DFT results

Compound & Space group & System & Functional & Remark & Result & experiment \\
\hline
Li2Mn3F8 & P-1 & - & r2SCAN+U & - & site magnetic moment (max.) 4.22 μ_B; volume magnetization μ0M 0.38 T; lowest energy among non-FM spin configurations, referenced to FM -14 meV per magnetic atom & - \\
orthorhombic Ba2Si5N8 & Pmn2_1 & - & r²SCAN & - & ΔEf -1.37 eV per atom & - \\
rhombohedral InZnSbSe & R3m & - & GW (G0W0 from HSE06) & - & computed bandgap 0.35 eV & - \\
SrCo3O6 & Cmcm & - & r²SCAN & - & ΔEf -1.74 eV per atom & - \\
monoclinic AlFe4Ge & C2/m & - & r2SCAN+DMFT at 600 K with a fixed double counting, paramagnetic & - & band gap of the paramagnetic state from DMFT 0.0 eV; largest instantaneous local magnetic moment along one axis from DMFT 2.26 μ_B; largest dynamically screened local magnetic moment along a single axis in the paramagnetic phase (DMFT) 1.70 μ_B & - \\
tetragonal CrO5P & P4/n & - & HSE06+D3 & the magnetic order is undecided & total magnetic moment per atom 0.14 μB per atom & - \\
anti-bixbyite trimagnesium dinitride & - & - & r²SCAN & - & crystal density 2.74 g/cm^3; energy relative to competing phases -366 meV atom⁻¹; cohesive energy 3.86 eV per atom & density 2.71 g/cm³ (specific gravity), cohesive energy 439.58 kcal/mol, or 3.8124 eV per atom (0 K) \\
orthorhombic RhTiAs & Pnma & - & r2SCAN+DMFT at 600 K with a fixed double counting & - & DMFT magnetic-ion character of the band-edge states (lesser of the two edge values, 0 if there is no gap or a broad band defines it) 0.00 % & - \\
tetragonal Pt3LaP & I4mm & - & r²SCAN & - & total magnetic moment per atom 0.00 μB per atom & - \\
orthorhombic V2CaO5 & Pmmn & - & r2SCAN+U+rVV10 & - & crystal density 3.76 g/cm^3; energy relative to competing phases -10 meV atom⁻¹ & - \\
monoclinic In2GeI8 & C2/m & (201) facet & r2SCAN+rVV10 & - & surface energy σ 0.15 J/m^2 & - \\
half-Heusler SnNiTh & - & - & r2SCAN+rVV10 & - & shear modulus of elasticity 54 GPa; elastic modulus 140 GPa & - \\